{"formula": "α-cristobalite SiO2(101) surface with 4.9 single silanol groups per nm²", "case": "F atom (in a molecule with no bond to the surface; bonded to C; one of 6 alike) of intact adsorbed hexafluoroacetylacetone (enol), coverage 0.61 per nm²", "xc": "r2SCAN ΔSCF on r2SCAN+rVV10 geometries", "remark": "its lab check passed, but had no case like this", "F 1s binding energy (referenced to the vacuum level of the adsorbate-free surface, calibrated to one measured line) [eV]": 694.49}
{"formula": "bare, unpassivated amorphous InGaZnO4", "case": "F atom (bonded to Ga of the surface; F-surface Ga 1.75 Å) of reacted NF3 (split into NO (with O from the slab, on O), F (on In and Zn) and 2 × F (on Ga)), coverage 0.86 per nm²", "xc": "r2SCAN ΔSCF on r2SCAN+rVV10 geometries", "remark": "its lab check passed, but had no case like this; one small patch, and a learned potential made the glass; other products may be lower", "F 1s binding energy (referenced to the vacuum level of the adsorbate-free surface, calibrated to one measured line) [eV]": 689.97}
{"formula": "bare Rh(111)", "case": "F atom (bonded to S; one of 2 alike) of intact adsorbed SF4, coverage 1.01 per nm²", "xc": "PBEsol ΔSCF on r2SCAN+rVV10 geometries", "remark": "its lab check passed, but had no case like this", "binding energy of the F 1s photoemission line (zero at the Fermi level, calibrated using one measured line) [eV]": 684.74}
{"formula": "clean C54-TiSi2(001)", "case": "F atom (in F4W; bonded to W, and to Ti of the surface; one of 2 alike) of reacted WF6 (split into F4W (on Si and Ti), F (on Si and Ti) and F (on Ti)), coverage 0.64 per nm²", "xc": "PBEsol ΔSCF on r2SCAN+rVV10 geometries", "remark": "its lab check passed, but had no case like this; the thin slab distorts; the surface is metastable, as it has a lower form; other products may be lower", "binding energy of the F 1s photoemission line (zero at the Fermi level, calibrated using one measured line) [eV]": 685.36}
{"formula": "amorphous Si3N4 with 4.3 F and 4.3 NH per nm²", "case": "surface F atom (bonded to Si; 0.9 Å below the surface's top heavy atom; one of 5 alike)", "xc": "r2SCAN ΔSCF on r2SCAN+rVV10 geometries", "remark": "its lab check passed, but had no case like this; one small patch, and a learned potential made the glass; the surface is metastable, as it has a lower form", "F 1s binding energy (referenced to the vacuum level, calibrated to one measured line) [eV]": 691.57}
{"formula": "Si(100)-(2×1), with one F on each dimer atom", "case": "surface F atom (bonded to Al of the adsorbate; 0.7 Å below the adsorbate-free surface's top heavy atom) beside reacted AlCl3 (split into AlCl2F (with F from the slab, on F) and Cl (on Si)), coverage 0.85 per nm²", "xc": "PBEsol ΔSCF on r2SCAN+rVV10 geometries", "remark": "its lab check passed, but had no case like this; other products may be lower", "F 1s binding energy (referenced to the vacuum level of the adsorbate-free surface, calibrated to one measured line) [eV]": 690.98}
{"formula": "OH-terminated m-HfO2(-111) (terminal OH: 2.3 nm⁻², bridging OH: 2.3 nm⁻²)", "case": "F atom (in F5W; bonded to W, and to Hf of the surface; F-W 2.11 Å, F-surface Hf 2.09 Å) of the adsorbed product of the step O-H* + WF6 → O-WF5* + HF, coverage 0.76 per nm²", "xc": "HSE06 ΔSCF on r2SCAN+rVV10 geometries", "remark": "its lab check passed, but had no case like this; the product may have lower forms", "F 1s binding energy (referenced to the vacuum level of the adsorbate-free surface, calibrated to one measured line) [eV]": 690.27}
{"formula": "Ru(0001)-p(2×2)-O (θ = 1/4, hcp sites)", "case": "F atom (bonded to C; one of 6 alike) of intact adsorbed hexafluoroacetylacetone (enol), coverage 0.99 per nm²", "xc": "RPBE ΔSCF on r2SCAN+rVV10 geometries", "remark": "its lab check passed, but had no case like this", "binding energy of the F 1s photoemission line (zero at the Fermi level, calibrated using one measured line) [eV]": 687.21}
{"formula": "bare (110) face of RuAl", "case": "F atom (bonded to Al and Ru of the surface) of reacted HF (split into F (on Al and Ru) and H (on Ru)), coverage 1.00 per nm²", "xc": "RPBE ΔSCF on r2SCAN+rVV10 geometries", "remark": "its lab check passed, but had no case like this; other products may be lower", "binding energy of the F 1s photoemission line (zero at the Fermi level, calibrated using one measured line) [eV]": 684.19}
{"formula": "Mo(110)-(2×1) with 0.5 ML of O in threefold hollow sites", "case": "F atom (bonded to 3 Mo of the surface) of reacted SiF4 (split into F3Si (on O) and F (on Mo)), coverage 0.89 per nm²", "xc": "r2SCAN ΔSCF on r2SCAN+rVV10 geometries", "remark": "its lab check passed, but had no case like this; other products may be lower", "binding energy of the F 1s photoemission line (zero at the Fermi level, calibrated using one measured line) [eV]": 684.37}
{"formula": "bare AlN(10-10)", "case": "F atom (bonded to Al of the surface) of reacted CF2 (split into CF (on Al and N) and F (on Al)), coverage 1.08 per nm²", "xc": "HSE06 ΔSCF on r2SCAN+rVV10 geometries", "remark": "its lab check passed, but had no case like this; other products may be lower", "F 1s binding energy (referenced to the vacuum level of the adsorbate-free surface, calibrated to one measured line) [eV]": 689.00}
{"formula": "TiN(111), with a full layer of O in the places of the next N, and H on one O in three", "case": "F atom (in C4HF5, which has no bond to the surface; bonded to C; F-C 1.32 Å; one of 4 alike) of reacted hexafluorobutadiene (split into C4HF5 (with H from the slab, with no bond to the surface) and HF (with H from the slab, with no bond to the surface)), coverage 1.08 per nm²", "xc": "r2SCAN ΔSCF on r2SCAN+rVV10 geometries", "remark": "its lab check passed, but had no case like this; an idealized termination; other products may be lower", "binding energy of the F 1s photoemission line (zero at the Fermi level, calibrated using one measured line) [eV]": 687.65}
{"formula": "bilayer of a-Al2O3 on top of a-In3GaZn2O8", "case": "added F atom (bonded to 3 In at 2.20 to 2.27 Å; 6.8 Å into the amorphous In3GaZn2O8 from the interface) at an O vacancy with added 2 F (charge 0; 6.6 Å into the amorphous In3GaZn2O8 from the interface) in a stack", "xc": "HSE06 ΔSCF", "remark": "atoms' shifts narrowly missed their lab check; one small model of the interface; includes a wider rearrangement of the stack", "E_B(F 1s) with respect to the VBM of a-In3GaZn2O8, calibrated with a single experimental peak [eV]": 682.31}
{"formula": "clean, distorted cubic TaN(100) surface", "case": "F atom (in C4F6; bonded to C; F-C 1.29 Å; one of 2 alike) of reacted octafluorocyclobutane (split into C4F6 (on Ta) and 2 × F (on Ta)), coverage 0.65 per nm²", "xc": "PBEsol ΔSCF on r2SCAN+rVV10 geometries", "remark": "its lab check passed, but had no case like this; the thin slab distorts; the surface is metastable, as it has a lower form; the slab is probably too thin, so it may be 0.4 eV off; other products may be lower", "binding energy of the F 1s photoemission line (zero at the Fermi level, calibrated using one measured line) [eV]": 689.02}
{"formula": "bare W(110) surface", "case": "F atom (bonded to 3 W of the surface; one of 2 alike) of reacted NF3 (split into N (on W) and 3 × F (on W)), coverage 0.88 per nm²", "xc": "PBEsol ΔSCF on r2SCAN+rVV10 geometries", "remark": "its lab check passed, but had no case like this; other products may be lower", "binding energy of the F 1s photoemission line (zero at the Fermi level, calibrated using one measured line) [eV]": 685.09}
{"formula": "a-Al2O3 with OH coverage of 7.2 nm⁻²", "case": "F atom (bonded to Ta, and to Al of the surface) of intact adsorbed TaF5, coverage 0.90 per nm²", "xc": "HSE06 ΔSCF on r2SCAN+rVV10 geometries", "remark": "its lab check passed, but had no case like this; one small patch, and a learned potential made the glass; the surface is metastable, as it has a lower form; a bond of the surface opens", "F 1s binding energy (referenced to the vacuum level of the adsorbate-free surface, calibrated to one measured line) [eV]": 690.19}
{"formula": "SiO2 on (001) silicon", "case": "added F atom (bonded to 1 Si at 1.59 Å; at the interface) at a Si dangling bond (backed by two Si and one O) with added F (charge 0; 0.7 Å into the Si from the interface) in a stack", "xc": "HSE06 ΔSCF", "remark": "atoms' shifts narrowly missed their lab check; one small model of the interface", "F 1s peak position in binding energy (zero at the Si VBM, one-point experimental calibration) [eV]": 685.25}